DFT results

1. SnBiSbTe₄ (R3m, #160), 2D sheet, 1-layer-thick film: DFT-LDA ionisation energy 5.1 eV
2. HfZrS₄ (C2/m, #12), 2D sheet, 3 ML: DFT (PBEsol) ionisation energy 6.4 eV
3. HfZrTa₂Nb₂N₆ (Cm, #8): MACE-MPA-0 (machine-learned potential) E_form -1.3 eV atom⁻¹
4. GeSn₅N₈ (F4̄3m, #216): r2SCAN meta-GGA lattice constant a 8.918 Å
5. CoAgSb2 (P-3m1): SevenNet-0 (machine-learned potential) K_0 95 GPa
6. VO2, (100) film, about 9 Å thick, with S for the outermost O: RPBE magnetic moment per atom 0.3 μB per atom
7. ε-indium(III) sulfide: DFT (PBEsol) (remark: doubtful: it includes the strain energy of another functional's geometry) E_form -0.6 eV atom⁻¹ [experiment: In2S3 (I41/amd): formation enthalpy = -0.7371 eV/atom (298 K)]
8. (111)-oriented tellurium surface (Pm3̄m, #221), d_slab = 7.3 Å: DFT (PBEsol) (remark: doubtful) near-Fermi-level density of states (DOS, window half-width ≈ 0.2 eV) 0.831 states/eV per atom
9. BaCaF₂Cl₂ (Imma, #74): DFT (PBE) (remark: doubtful) hole effective mass m_h* harmonically averaged over directions 1.594 m₀
10. (101)-oriented CoNiSi₄ surface (P4/mmm, #123), d_slab = 6.2 Å: DFT-LDA (remark: doubtful) near-Fermi-level density of states (DOS, window half-width ≈ 0.2 eV) 0.220 states/eV per atom
11. SnGe₃Se₂Te₂ (Pm, #6), neutral vacant germanium site (Vac_Ge) (site 1 of 3), 32-atom supercell: RPBE theoretical widest gap in the density of states around E_F 0.423 eV, theoretical gap between the highest occupied and lowest unoccupied levels 0.000 eV
12. (112̄0)-oriented Ni₂PAs surface (P6̄m2, #187), d_slab = 7.0 Å: DFT-LDA (remark: doubtful: it includes the strain energy of another functional's geometry) γ_surf 0.9 J/m^2
13. (112̄0)-oriented Hg₂ZnS₂Se surface (P3m1, #156), d_slab = 8.3 Å: r2SCAN meta-GGA CBM depth below vacuum 4.6 eV
14. GaAlSb₂ (P4̄m2, #115): DFT (PBE) lattice constant a 4.399 Å, cell length c 6.217 Å, mass per unit volume 4.697 g/cc, avg. NN distance r_NN 2.693 Å, average nearest-neighbor distance around Sb (CN = 4) 2.693 Å
15. SnGe₇ (R3m, #160): r2SCAN meta-GGA lattice constant a 4.097 Å, cell length c 40.20 Å
16. L10 AuCu (P4/mmm), (110) surface, 6.1 Å film: DFT (PBEsol) (remark: doubtful: it includes the strain energy of another functional's geometry) γ_surf 1.5 J/m^2
17. (110)-oriented Si₃Ge₂C₃ surface (Fmm2, #42), d_slab = 11.9 Å: DFT (PBEsol) γ_surf 1.7 J/m^2
18. Co₅Ge₂Si₃ (P4/mmm, #123): MACE-MPA-0 (machine-learned potential) volume per atom 11 Å³ per atom
19. Ta₂VB₆ (R3̄m, #166), substitutional molybdenum impurity at the vanadium site (Mo_V), site fraction 1/4: DFT (PBE) lattice constant a 5.319 Å, cell length c 9.811 Å, ⟨d_NN⟩ (dopant site, 12-fold coordination) 2.433 Å, volume change per atom 0.751 %
20. Bi₅SbTe₉ (Cm, #8), 2D sheet, 1-layer-thick film: PBE0@PBE CBM depth below vacuum 3.9 eV
21. (112̄0)-oriented PtAg₃Cu₄ surface (R3m, #160), d_slab = 6.8 Å: DFT (PBEsol) γ_surf 1.5 J/m^2
22. SnGeBi₄Te₈ (C2/m, #12): r²SCAN+rVV10 (remark: doubtful) hole effective mass m_h* harmonically averaged over directions 0.376 m₀
23. Na₄SiGeO₆ (Cm, #8): AM05 E_form -2.0 eV atom⁻¹
24. cubic perovskite cesium cadmium fluoride: DFT (PBE) K_0 54 GPa [experiment: bulk modulus = 63.31 GPa (perovskite (cubic), 298 K, adiabatic, ultrasonic pulse)]
25. Ga₃As₂Sb (Imm2, #44), substitutional sulfur impurity at the arsenic site (S_As), 25% S substitution: DFT (PBEsol) lattice constant a 4.222 Å, length of lattice vector b 12.29 Å, cell length c 5.750 Å, ⟨d_NN⟩ (dopant site, 4-fold coordination) 2.474 Å, volume change per atom 0.396 %
26. (010)-oriented SnSiO₄ surface (Cmmm, #65), d_slab = 6.5 Å: HSE06@PBE ionisation energy 8.9 eV
27. Zr2NbC2N (P-3m1), (10-10) surface, 8.4 Å film: AM05 workfunction 3.3 eV
28. In5N2P3 (R3m), (11-20) surface, 7.8 Å film: DFT (PBEsol) ionisation energy 5.2 eV
29. TaGe2Sb (R3m): PET-MAD-S 1.6 (machine-learned potential) volume per atom 21 Å³ per atom
30. NbWS₃Te (P3m1, #156), neutral copper interstitial (Cuᵢ), 24-atom supercell: PBE+D3(BJ) maximum displacement of a host atom from its unrelaxed position 0.271 Å
31. (100)-oriented Si₃Ge₂Sn surface (Imm2, #44), H-passivated thin film, t = 6.1 Å: DFT (PBE) surface energy referenced to the bulk and molecular H₂ 0.223 J/m^2
32. Hf₃Nb₅N₈ (Amm2, #38): DFT (PBEsol) (remark: doubtful: it includes the strain energy of another functional's geometry) E_form -1.5 eV atom⁻¹